Simulation summary

Calculations on a (0001)-oriented SbS surface (P-3m1, trigonal) with r²SCAN+rVV10 yield a surface formation energy of 0.15 J m-2.
With r²SCAN+rVV10, we obtain for BeCdSn2P4 (I-4, tetragonal) a shear modulus of 41 GPa and an E of 104 GPa.
Calculations on Cs2ZnTe2 (Ibam, orthorhombic) with r²SCAN+rVV10 yield a bulk modulus B of 18 GPa.
Calculations on β-ZnP2 (P21/c) with HSE06 yield a calculated E_g^dir of 1.44 eV. Experimentally, it has a band gap of 1.6 eV (black modification (type 2), single crystal, 2 K, from D exciton series, E perpendicular to c).
Calculations on potassium hexafluoroiridate(V) (KIrF6) (R-3, rhombohedral) with r2SCAN yield a magnetic moment of 0.00 μ_B/atom.
With r2SCAN, we obtain for Ba2CdS3 (Pnma, orthorhombic) (gap: G0W0, wavelength: 589, thickness: 500) a calculated E_P at the smallest direct gap of 0.00 eV.
With r2SCAN, we obtain for IrSbS (Pca21, orthorhombic) an ion-clamped dielectric constant (r²SCAN) of 14.24.
With r2SCAN, we obtain for Ir3Zn2Si (Cmmm) a formation energy from the elements of -0.46 eV per atom.